DFT results

* SeO$_2$ (selenium(IV) oxide) (space group P4$_2$/mbc): r2SCAN+rVV10 bulk modulus B 32 GPa
* half-Heusler YPdBi (space group F-43m): r²SCAN bulk modulus B 87 GPa
* HgNb$_6$Te$_8$ (space group P$\bar{3}$): r²SCAN bulk modulus B 65 GPa
* Sc$_3$Te$_4$ (space group R3m): r2SCAN+rVV10 bulk modulus B 34 GPa
* Y12Mn5C15 (space group P-62m): r²SCAN bulk modulus B 118 GPa
* Ni3Sn-type Ti$_3$In: r²SCAN bulk modulus B 116 GPa
* Hf$_5$VC$_3$ (space group C2/m): r²SCAN bulk modulus B 181 GPa
* Sr3MgO (space group Pm-3m): r²SCAN bulk modulus B 34 GPa